Q: What does optB88-vdW//rev-vdW-DF2 give for the reaction Rh(acac)(CO)2* → Rh(CO)2* + acac* on Al/Rh-terminated RhAl(110) (acac: acetylacetonate) (remark: the same calculation in rev-vdW-DF2 missed its lab check; the barrier may be too low, as DFT didn't follow the whole path)?
A: The activation barrier from the adsorbed reactant is 0.24 eV and the energy of the transition state relative to the gas-phase reactant is -2.45 eV.

Q: What does RPBE//rev-vdW-DF2 give for dissociation of adsorbed COOH into CO2* and H* on Al-terminated Al3Ta(110) (remark: further bonds break past the saddle)?
A: The activation barrier from the adsorbed reactant is 1.21 eV.